Calculated properties

Calculations on Pd_Sc in rock-salt scandium monoselenide (No. 225) (1 in every 16 substituted) with MS-PBEl yield a density of states within about 0.4 eV of the Fermi level of 0.561 states/eV per atom.

With DFT-PBEsol, we obtain for Cr_Ti in trigonal PdTiGe (No. 157) (1 in every 9 substituted) a density of states within about 0.4 eV of the Fermi level of 0.672 states/eV per atom, a spin polarisation near the Fermi level of 6.04 %, a net spin moment of the cell of 1.85 μB and a largest spin moment on one atom of 2.844 μB.

Calculations on F_O (site 4 of 6) in triclinic AgCa₂TeO₆ (No. 1) (1 in every 18 substituted) with DFT-r2SCAN yield a density of states within about 0.4 eV of the Fermi level of 0.292 states/eV per atom.

With DFT-HSE06, we obtain for v_Sr× (12-fold site) in monoclinic InZnSr₆ (No. 12) (32-site supercell) (remark: doubtful: the average over energy may be far from the value at the Fermi level itself, and can even change the other way) a density of states within about 0.4 eV of the Fermi level of 0.768 states/eV per atom.